Relaxed structures from a DFT study of an As vacancy near the interface of Al2O3 on Ga-terminated GaAs(001)

They can include metastable forms and reference structures, such as a clean host or a free molecule. Learned potentials proposed many of the starting structures, and made any amorphous part.

A periodic cell (Al112As95Ga112H4O190, charge +2, net moment 1 μB), relaxed in HSE06:
513
Lattice="11.3358 11.3358 0 -11.3358 11.3358 0 -0.0466 0.1965 31.2178" pbc="T T T"
Ga -2.672 8.693 0.144
Ga 8.664 8.695 0.141
O 1.728 4.085 0.243
Ga -8.766 8.823 0.216
Ga 2.569 8.822 0.214
Ga -3.174 14.082 0.241
Ga 8.164 14.084 0.24
O 1.731 15.424 0.24
Ga -11.204 11.25 0.306
Ga 0.133 11.25 0.307
Ga -5.538 16.836 0.307
Ga 5.801 16.839 0.31
Ga -6.076 11.806 0.476
Ga 5.264 11.809 0.471
Ga 2.86 2.901 0.964
Ga 2.863 14.241 0.961
As -1.525 4.293 1.377
As -1.523 15.628 1.375
As 1.253 7.154 1.46
As -4.27 7.264 1.482
As 7.066 7.263 1.476
As 1.255 18.488 1.462
As 9.893 10.047 1.731
As -7.245 10.057 1.702
As -1.444 10.05 1.732
As 4.096 10.058 1.693
As 4.368 4.44 1.944
As -9.998 12.667 1.912
As 1.341 12.671 1.909
As -4.375 12.8 1.865
As 6.961 12.803 1.862
As 4.369 15.778 1.945
Ga -2.876 5.736 2.908
Ga -2.876 17.075 2.899
Ga -0.118 2.969 2.971
Ga 2.683 5.839 3.009
Ga -0.045 8.526 3.04
Ga -5.728 8.607 2.986
Ga 5.604 8.603 2.974
Ga -0.117 14.305 2.975
Ga 2.691 17.182 3.018
Ga -0.037 19.866 3.04
Ga -2.889 11.379 3.179
Ga 8.45 11.382 3.168
Ga -8.557 11.348 3.297
Ga 2.789 11.349 3.286
Ga -5.641 14.298 3.317
Ga 5.701 14.306 3.315
As 1.325 4.348 4.437
As -1.489 7.12 4.439
As -7.174 7.227 4.449
As 4.16 7.225 4.444
As 1.328 15.687 4.44
As -1.481 18.451 4.435
As -1.495 1.557 4.497
As -4.337 9.957 4.519
As 6.998 9.957 4.507
As -1.491 12.898 4.494
As -4.201 4.425 4.569
As 1.318 9.927 4.57
As -7.131 12.843 4.611
As 4.205 12.85 4.606
As -4.195 15.762 4.557
As 1.314 21.252 4.588
Ga 2.728 2.945 5.919
Ga -0.071 5.742 5.89
Ga -5.742 5.809 5.879
Ga 5.572 5.78 5.859
Ga -2.894 8.535 5.895
Ga 8.455 8.546 5.868
Ga 2.766 8.558 5.948
Ga -0.084 11.434 5.899
Ga 5.646 11.421 5.946
Ga 11.252 11.444 5.905
Ga 2.737 14.289 5.926
Ga -0.061 17.085 5.898
Ga -2.853 2.944 5.971
Ga -8.541 8.577 5.968
Ga -5.706 11.408 5.971
Ga -2.862 14.278 5.967
As 1.339 1.494 7.349
As 4.19 4.357 7.314
As 7.048 7.146 7.333
As -1.489 9.997 7.307
As 9.838 9.977 7.329
As 1.336 12.84 7.342
As 4.191 15.709 7.311
As 1.359 18.488 7.348
As -1.455 4.347 7.378
As -4.329 7.173 7.352
As 1.343 7.153 7.351
As -7.138 10.004 7.377
As 4.172 10.047 7.354
As 7.031 12.842 7.381
As -4.29 12.853 7.359
As -1.447 15.682 7.371
Ga 5.409 8.395 8.571
Ga 2.762 5.736 8.741
Ga -2.874 11.413 8.748
Ga -5.745 14.258 8.747
Ga 5.612 14.31 8.746
Ga -0.071 2.902 8.767
Ga -2.905 5.756 8.765
Ga -5.717 8.6 8.788
Ga -0.077 8.598 8.751
Ga -8.557 11.424 8.773
Ga 2.724 11.417 8.789
Ga 8.472 11.421 8.751
Ga -0.071 14.241 8.784
Ga -2.912 17.039 8.783
Ga 2.799 17.108 8.763
Ga -0.021 19.955 8.751
As 4.176 12.872 10.137
As 1.374 15.673 10.137
As -1.468 18.507 10.129
As 1.36 4.323 10.157
As -7.15 7.198 10.204
As -1.498 7.189 10.171
As 4.162 7.173 10.23
As -9.957 10.004 10.221
As -4.284 10.023 10.172
As 1.332 10.003 10.218
As -7.137 12.839 10.18
As -1.478 12.812 10.203
As 9.848 12.801 10.223
As -4.32 15.641 10.208
As 7.017 15.686 10.209
Ga -0.042 5.775 11.536
Ga -0.007 0.109 11.638
Ga 2.761 2.912 11.569
Ga -5.721 5.808 11.621
Ga 5.62 5.752 11.602
Ga -2.899 8.61 11.61
Ga -5.69 11.427 11.591
Ga -2.924 14.184 11.634
Ga 8.421 14.236 11.609
Ga 2.737 14.274 11.592
Ga -0.015 17.09 11.558
Ga 2.733 8.597 11.663
Ga -0.061 11.435 11.661
Ga 2.792 19.929 11.682
Ga 5.453 11.643 11.773
Ga -2.672 19.742 11.809
As -1.429 4.323 12.924
As -1.434 15.647 12.915
As 4.149 4.35 12.954
As 1.327 7.125 13.048
As -4.346 7.264 13.049
As 6.951 7.259 13.042
As -7.071 10.04 13.038
As 4.253 9.999 13.034
As 4.154 15.695 12.952
As 1.34 18.466 13.049
As 1.39 1.539 13.06
As -1.459 9.976 13.056
As 9.918 10.018 13.079
As -4.34 12.795 13.107
As 7.044 12.829 13.124
As 1.377 12.868 13.053
Ga -2.839 5.773 14.245
Ga -2.827 17.091 14.252
Ga -0.048 2.994 14.443
Ga -8.435 11.497 14.444
Ga -5.844 14.286 14.407
Ga 5.477 14.316 14.429
Ga 2.787 5.711 14.453
Ga -0.03 8.589 14.502
Ga -2.899 11.315 14.505
Ga 8.438 11.31 14.537
Ga 2.879 11.508 14.453
Ga -0.055 14.325 14.452
Ga 2.79 17.047 14.466
Ga 0.007 19.912 14.528
Ga -5.783 8.622 14.601
Ga 5.557 8.634 14.64
As -4.336 4.459 15.585
As -4.348 15.795 15.577
As -1.492 7.051 15.834
As -9.734 9.965 15.793
As 1.591 9.953 15.785
As -1.46 12.831 15.801
As 9.883 12.836 15.803
As -1.491 18.386 15.831
As 3.998 7.222 15.894
As 4.003 18.557 15.899
As 1.37 4.321 15.962
As -7.215 12.991 15.996
As 4.119 12.99 15.994
As 1.367 15.654 15.962
As -4.246 9.958 16.091
As 7.095 9.958 16.111
Ga -3.108 14.24 16.898
Ga 8.226 14.237 16.901
Ga 5.616 5.843 17.044
Ga -11.1 11.529 16.984
Ga 0.233 11.532 16.979
Ga -5.722 5.839 17.052
Ga -5.513 11.743 17.237
Ga 5.819 11.753 17.244
Ga 0.169 5.986 17.338
Ga 0.175 17.318 17.341
Ga -3.133 8.026 17.357
Ga -3.124 19.345 17.366
Ga 2.386 2.723 17.622
Ga 2.372 14.064 17.627
Ga 2.632 8.612 17.738
Ga 2.639 19.934 17.73
O 0.9 7.695 17.912
O -4.332 13.125 17.883
O 7.006 13.12 17.888
O 0.898 19.027 17.911
O -4.676 7.169 17.959
O 6.659 7.174 17.956
H -6.322 16.103 18.016
H 5.021 16.091 18.025
O -10.037 12.57 18.189
O 1.3 12.57 18.187
O -0.154 10.411 18.428
O -0.159 21.746 18.433
O -2.621 3.694 18.461
O -2.625 15.037 18.459
O -7.022 8.397 18.648
O 4.313 8.402 18.644
O -6.538 11.242 18.697
O 4.799 11.246 18.7
Al -0.243 8.709 18.822
Al -0.236 20.044 18.826
O -0.076 5.082 18.925
O -1.916 8.014 18.864
O -0.079 16.418 18.927
O -1.911 19.345 18.866
O 2.837 3.886 19.006
O 2.833 15.224 19.006
O -9.004 9.983 19.22
O 2.335 9.988 19.221
Al -3.791 13.775 19.504
Al 7.549 13.774 19.509
Al -5.525 7.618 19.556
Al 5.808 7.619 19.556
Al -10.212 11.29 19.567
Al 1.122 11.291 19.565
Al -1.304 3.878 19.691
Al -1.308 15.215 19.689
Al -7.291 9.754 19.801
Al 4.047 9.756 19.803
Al 1.38 4.758 20.141
Al -6.125 12.13 20.122
Al 5.212 12.134 20.127
O -4.954 15.118 20.074
O 6.387 15.117 20.077
Al -6.955 15.382 20.099
Al 4.382 15.388 20.096
Al 1.378 16.094 20.144
O 4.913 6.053 20.22
O 4.912 17.386 20.221
O -2.199 2.307 20.313
O 1.882 6.602 20.292
O -4.413 12.097 20.317
O 6.923 12.097 20.32
O -2.202 13.645 20.308
O 1.88 17.938 20.293
O 0.345 3.173 20.353
O -3.999 6.909 20.404
O -5.266 9.313 20.433
O 6.07 9.315 20.431
O 0.342 14.509 20.351
O -3.999 18.246 20.4
Al -2.461 7.691 20.589
O -0.023 8.601 20.591
Al -2.46 19.024 20.592
O -0.024 19.935 20.595
O -6.984 13.57 20.703
O 4.351 13.574 20.703
Al -4.105 5.197 20.812
O -0.439 11.28 20.775
O 10.9 11.278 20.779
Al -4.11 16.534 20.811
O -2.293 4.917 20.862
O -2.296 16.254 20.862
O -9.478 12.222 21.001
O 1.856 12.223 21
Al 3.466 6.693 21.051
O -2.602 9.371 21.109
O 8.734 9.37 21.108
Al 3.465 18.029 21.051
O -7.485 8.44 21.162
O 3.853 8.44 21.161
Al -4.007 10.505 21.207
Al 7.33 10.504 21.208
O -7.055 11.021 21.187
O 4.28 11.024 21.188
O 3.074 4.655 21.282
O 3.072 15.991 21.282
Al 0.57 7.077 21.416
Al -1.599 12.462 21.353
Al 9.739 12.46 21.357
Al 0.57 18.411 21.418
O 0.3 5.299 21.648
Al -0.938 9.802 21.597
O 0.297 16.634 21.649
Al -0.939 21.137 21.6
Al 0.898 2.207 21.671
Al 0.895 13.543 21.669
Al -7.951 12.524 21.831
Al 3.382 12.528 21.831
O -1.449 7.141 22.049
O -1.451 18.476 22.052
O -2.77 11.578 22.226
O 8.569 11.575 22.227
Al -6.309 9.265 22.262
Al 5.026 9.266 22.263
Al -1.348 5.267 22.395
Al -1.351 16.602 22.396
O -4.582 5.202 22.526
O -4.584 16.537 22.524
O -0.568 1.847 22.62
O -0.571 13.183 22.617
O 2.168 2.733 22.818
O -4.863 10.324 22.843
O 6.473 10.324 22.842
O 2.168 14.067 22.816
O 3.547 6.556 22.917
O 3.547 17.891 22.918
Al 2.981 4.475 23.038
O 1.052 7.685 23.019
O -5.292 7.869 23.041
O 6.044 7.869 23.041
Al 2.982 15.812 23.038
O 1.052 19.019 23.021
O -2.315 3.856 23.313
Al -5.945 6.183 23.333
Al 5.389 6.183 23.333
O -0.587 9.686 23.328
O -4.662 13.443 23.268
O 6.675 13.443 23.267
O -2.317 15.191 23.313
O -0.587 21.02 23.33
O -7.348 12.183 23.463
O 3.987 12.185 23.463
Al -4.109 15.128 23.51
Al 7.229 15.128 23.51
O -7.612 9.401 23.604
O 3.724 9.401 23.603
O -6.708 15.713 23.622
O 4.63 15.713 23.622
Al -0.684 7.623 23.829
Al 2.646 7.919 23.799
Al -3.674 11.68 23.759
Al 7.663 11.679 23.759
Al -0.683 18.957 23.831
Al 2.647 19.254 23.799
Al -1.497 2.457 24.001
O -0.703 5.827 24.023
Al -1.498 13.793 23.999
O -0.704 17.161 24.024
Al -4.194 8.856 24.096
Al 7.142 8.855 24.096
O -9.845 12.014 24.275
O 1.49 12.015 24.274
Al -5.998 12.948 24.281
Al 5.339 12.949 24.279
Al 0.381 10.659 24.476
Al -8.255 10.891 24.457
Al 3.08 10.892 24.456
Al 0.382 21.994 24.477
Al 1.535 2.562 24.611
O 2.023 4.433 24.555
O -3.089 10.187 24.569
O 8.247 10.185 24.569
Al 1.535 13.898 24.61
O 2.024 15.767 24.554
O -2.559 7.81 24.685
O -2.56 19.144 24.686
O -2.574 12.728 24.838
O 8.762 12.728 24.838
O -0.178 3.082 24.955
O 1.766 9.683 25.013
O -0.179 14.417 24.953
O 1.766 21.018 25.013
O -6.031 6.281 25.084
O 5.303 6.282 25.084
O -4.911 11.829 25.213
O 6.425 11.828 25.212
O -4.52 15.545 25.156
O 6.817 15.545 25.156
Al -0.463 4.801 25.391
Al -6.328 15.789 25.411
Al 5.01 15.789 25.41
Al -0.465 16.136 25.392
O 2.32 7.179 25.47
Al -1.852 9.38 25.503
O -6.659 13.981 25.515
O 4.679 13.981 25.515
O 2.32 18.513 25.47
Al -1.852 20.715 25.503
O -0.315 8.173 25.57
O -5.218 8.951 25.626
O 6.117 8.95 25.625
O -0.315 19.507 25.571
O -0.726 10.774 25.827
O -0.727 22.109 25.827
O -7.344 11.391 25.934
O 3.991 11.391 25.933
Al 2.242 5.456 26.009
Al 2.242 16.79 26.009
Al 1.334 8.461 26.229
Al 1.334 19.795 26.23
O -1.94 5.128 26.326
Al -5.477 7.33 26.345
Al 5.857 7.329 26.345
O -1.942 16.462 26.327
O 2.025 2.292 26.372
Al -5.686 10.519 26.369
Al 5.649 10.519 26.367
Al -3.545 12.485 26.415
Al 7.79 12.486 26.415
O 2.025 13.628 26.37
Al -2.37 7.095 26.498
Al -2.371 18.429 26.498
O 3.75 4.866 26.641
Al -7.634 13.06 26.597
Al 3.702 13.061 26.595
O 3.751 16.201 26.64
Al -3.728 4.569 26.708
O 0.625 5.227 26.73
Al -3.729 15.903 26.708
O 0.625 16.561 26.73
O -3.99 6.501 26.819
O -3.992 17.836 26.819
O -3.415 14.113 27.036
O 7.922 14.114 27.035
O -2.455 8.905 27.097
O -2.456 20.24 27.097
O -6.723 7.233 27.584
O 4.611 7.233 27.584
Al -0.801 11.082 27.554
Al 10.534 11.081 27.554
O -4.658 11.491 27.611
O 6.675 11.493 27.61
Al 0.86 2.293 27.769
O 2.087 9.015 27.751
O -6.505 9.836 27.845
O 4.832 9.836 27.844
O -2.265 12.015 27.8
O 9.069 12.013 27.799
Al 0.86 13.63 27.768
O -5.29 15.863 27.787
O 6.046 15.864 27.786
O 2.087 20.349 27.751
O -0.662 3.158 27.985
O -1.383 6.911 27.988
O -10.643 11.887 28.023
O 0.694 11.888 28.022
O -0.662 14.493 27.986
O -1.384 18.245 27.988
Al -0.928 5.169 28.08
Al -0.931 16.503 28.081
O -6.987 13.01 28.211
O 4.349 13.012 28.21
Al 4.506 5.536 28.252
Al 4.505 16.872 28.251
Al -2.322 2.656 28.419
Al -7.59 8.538 28.386
Al 3.746 8.54 28.385
Al -2.322 13.989 28.419
O -0.326 9.696 28.51
O -0.326 21.031 28.509
O -2.712 4.511 28.733
O -2.711 15.846 28.734
Al -1.672 8.54 28.754
Al -6.5 11.315 28.759
Al 4.841 11.318 28.755
Al -1.672 19.875 28.752
Al -9.911 10.352 28.907
Al 1.426 10.353 28.906
O 1.857 2.828 29.116
O 3.045 5.361 29.123
O 1.859 14.165 29.115
O 3.04 16.704 29.116
Al -3.641 11.453 29.207
Al 7.697 11.454 29.204
Al -4.386 4.862 29.271
O -8.31 11.286 29.281
O 3.028 11.286 29.279
Al -4.385 16.198 29.271
Al -8.201 13.046 29.521
Al 3.136 13.046 29.52
O 0.101 5.338 29.572
O 0.1 16.674 29.572
O -5.649 6.033 29.722
O 5.689 6.035 29.721
O -2.913 9.841 29.711
O 8.423 9.842 29.709
Al 1.715 4.566 29.784
Al 1.715 15.904 29.781
O -3.042 13.184 29.873
O 8.296 13.185 29.872
O -7.821 8.475 30.063
O 3.514 8.472 30.062
O -5.327 11.451 30.079
O 6.012 11.453 30.076
H -0.571 0.97 30.405
H -0.569 12.307 30.407
O -1.553 7.719 30.461
O -1.554 19.055 30.46
O 1.179 10.148 30.694
O 1.177 21.482 30.694
O -4.425 15.568 30.91
O 6.911 15.568 30.909
O -7.407 13.3 31.049
O 3.932 13.3 31.047
Ga -0.48 6.254 31.116
Ga -0.478 17.591 31.117
